First-principles data

1. ScSi (scandium silicide) [Cmcm], interstitial Cl atom (Cl_i): RPBE (remark: not checked against measurements) formation energy relative to that of Cl's most stable site (extreme Sc-rich limit, where a native defect costs no energy) 3.31 eV, formation energy relative to that of Cl's most stable site (extreme Si-rich limit, where a native defect costs no energy) 0.82 eV, formation energy relative to that of Cl's most stable site (chemical potentials midway between their two extremes) 1.68 eV
2. Mo5Si3 (molybdenum silicide) [I4/mcm], chlorine displaced off-center from the molybdenum lattice site, Wyckoff position 4b (Mo): r²SCAN (remark: not checked against measurements) formation energy relative to that of Cl's most stable site (extreme Mo-rich limit, where a native defect costs no energy) 1.20 eV, formation energy relative to that of Cl's most stable site (extreme Si-rich limit, where a native defect costs no energy) 0.00 eV, formation energy relative to that of Cl's most stable site (chemical potentials midway between their two extremes) 0.00 eV
3. Zr2Si (zirconium silicide) [I4/mcm], Cl on the Si site (Cl_Si): r²SCAN (remark: not checked against measurements) formation energy relative to that of Cl's most stable site (extreme Zr-rich limit, where a native defect costs no energy) 0.00 eV, formation energy relative to that of Cl's most stable site (extreme Si-rich limit, where a native defect costs no energy) 0.61 eV, formation energy relative to that of Cl's most stable site (chemical potentials midway between their two extremes) 0.00 eV
4. intermetallic Ni2Al3 [P-3m1], chlorine displaced off-center from the nickel lattice site: GGA-PBEsol (remark: not checked against measurements) formation energy relative to that of Cl's most stable site (extreme Ni-rich limit, where a native defect costs no energy) 0.00 eV, formation energy relative to that of Cl's most stable site (extreme Al-rich limit, where a native defect costs no energy) 0.00 eV, formation energy relative to that of Cl's most stable site (chemical potentials midway between their two extremes) 0.00 eV
5. intermetallic Zr4Al3 [P6/mmm], chlorine displaced off-center from the aluminum lattice site: GGA-PBEsol (remark: not checked against measurements; it's magnetic in only some functionals) formation energy relative to that of Cl's most stable site (extreme Zr-rich limit, where a native defect costs no energy) 0.00 eV, formation energy relative to that of Cl's most stable site (extreme Al-rich limit, where a native defect costs no energy) 1.02 eV, formation energy relative to that of Cl's most stable site (chemical potentials midway between their two extremes) 0.00 eV
6. Ta [Im-3m], interstitial Cl atom (Cl_i): GGA-PBEsol (remark: not checked against measurements) formation energy relative to that of Cl's most stable site 0.00 eV
7. RhSi (rhodium silicide) [P213], interstitial Cl atom (Cl_i): GGA-PBEsol (remark: not checked against measurements; a host atom left its site as it relaxed; may not be converged with the cell's size) formation energy relative to that of Cl's most stable site (extreme Rh-rich limit, where a native defect costs no energy) 5.05 eV, formation energy relative to that of Cl's most stable site (extreme Si-rich limit, where a native defect costs no energy) 3.82 eV, formation energy relative to that of Cl's most stable site (chemical potentials midway between their two extremes) 3.89 eV
8. intermetallic Al2Lu [Fd-3m], chlorine displaced off-center from the aluminum lattice site: RPBE (remark: not checked against measurements) formation energy relative to that of Cl's most stable site (extreme Al-rich limit, where a native defect costs no energy) 1.65 eV, formation energy relative to that of Cl's most stable site (extreme Lu-rich limit, where a native defect costs no energy) 0.00 eV, formation energy relative to that of Cl's most stable site (chemical potentials midway between their two extremes) 0.17 eV
9. CoSi2 (cobalt silicide) [Fm-3m], Cl on the Co site (Cl_Co): GGA-PBEsol (remark: not checked against measurements) formation energy relative to that of Cl's most stable site (extreme Co-rich limit, where a native defect costs no energy) 0.13 eV, formation energy relative to that of Cl's most stable site (extreme Si-rich limit, where a native defect costs no energy) 0.00 eV, formation energy relative to that of Cl's most stable site (chemical potentials midway between their two extremes) 0.00 eV
10. CaSi (calcium silicide) [Cmcm], chlorine displaced off-center from the silicon lattice site: RPBE (remark: not checked against measurements) formation energy relative to that of Cl's most stable site (extreme Ca-rich limit, where a native defect costs no energy) 0.00 eV, formation energy relative to that of Cl's most stable site (extreme Si-rich limit, where a native defect costs no energy) 0.71 eV, formation energy relative to that of Cl's most stable site (chemical potentials midway between their two extremes) 0.00 eV
11. intermetallic Ni5Al3 [Cmmm], interstitial Cl atom (Cl_i), with b the longer of the a and b axes: GGA-PBEsol (remark: not checked against measurements; a host atom left its site as it relaxed; may not be converged with the cell's size) formation energy relative to that of Cl's most stable site (extreme Ni-rich limit, where a native defect costs no energy) 2.15 eV, formation energy relative to that of Cl's most stable site (extreme Al-rich limit, where a native defect costs no energy) 1.94 eV, formation energy relative to that of Cl's most stable site (chemical potentials midway between their two extremes) 1.86 eV
12. intermetallic Al3Zr [I4/mmm], chlorine displaced off-center from the zirconium lattice site, D0_23 structure: RPBE (remark: not checked against measurements) formation energy relative to that of Cl's most stable site (extreme Al-rich limit, where a native defect costs no energy) 0.00 eV, formation energy relative to that of Cl's most stable site (extreme Zr-rich limit, where a native defect costs no energy) 1.22 eV, formation energy relative to that of Cl's most stable site (chemical potentials midway between their two extremes) 0.00 eV